C$_{10}$H$_{24}$N$_{2}$O$_{4}$ in C2/m by r²SCAN+rVV10 (remark: elastically unstable) → C11 21.9 GPa, C12 13.5 GPa, C13 8.6 GPa, C22 43.4 GPa, C23 12.0 GPa, C33 10.8 GPa
Zn$_{4}$Sr$_{2}$Ge$_{3}$Si in P$\bar{4}$m2 by r2SCAN → C11 109 GPa, C12 52.2 GPa, C13 35.9 GPa, C33 137 GPa, C44 37.6 GPa, C66 35.7 GPa
Pt$_{2}$MoGeSi$_{2}$ in Pmc2$_{1}$ by r2SCAN → C44 58.1 GPa, C55 106 GPa, C66 123 GPa
CuMgSi$_{2}$As$_{4}$ in I$\bar{4}$ by r2SCAN → C11 93.9 GPa, C12 66.4 GPa, C13 61.3 GPa, C33 81.7 GPa, C44 26.9 GPa, C66 41.0 GPa
Ca6Ag2N in P21/c by r2SCAN → C11 54.0 GPa, C12 23.0 GPa, C13 23.9 GPa, C22 38.5 GPa, C23 26.0 GPa, C33 45.2 GPa
AgUVO6 in P21/c by r2SCAN → C46 -5.5 GPa
Li2CrO4·2H2O in P212121 by r2SCAN → C11 54.9 GPa, C12 26.4 GPa, C13 17.7 GPa, C22 65.9 GPa, C23 34.1 GPa, C33 75.4 GPa
Au$_{2}$SiTe$_{4}$ in I$\bar{4}$2m by r²SCAN+rVV10 → C11 43.2 GPa, C12 32.8 GPa, C13 37.4 GPa, C33 65.5 GPa, C44 16.1 GPa, C66 9.6 GPa
Ni$_{4}$V$_{3}$Si$_{4}$ in Immm by r2SCAN → C44 82.7 GPa, C55 97.2 GPa, C66 120 GPa
HoTe$_{2}$O$_{5}$Cl in P$\bar{1}$ by r²SCAN+rVV10 → C45 -2.6 GPa, C46 -0.9 GPa, C56 -0.2 GPa
La6SnAs2Se3 in C2/m by r²SCAN+rVV10 → C46 -10.0 GPa
ZnCuRhLa in R3m by r2SCAN → C11 127 GPa, C12 64.6 GPa, C13 60.7 GPa, C33 119 GPa, C44 21.1 GPa, C14 -1.7 GPa
ordered TlI$_{0.4}$Br$_{0.6}$ in C2/m by r²SCAN+rVV10 → C46 -3.2 GPa
HfAg$_{2}$Te$_{3}$ in C2/m by r²SCAN+rVV10 → C11 86.2 GPa, C12 29.5 GPa, C13 19.5 GPa, C22 75.8 GPa, C23 31.1 GPa, C33 66.0 GPa
Ru4Al3Si in R-3m by r2SCAN → C11 408 GPa, C12 159 GPa, C13 147 GPa, C33 421 GPa, C44 121 GPa, C14 -4.7 GPa
Te3Cl2 in P21/c by r²SCAN+rVV10 → C46 0.0 GPa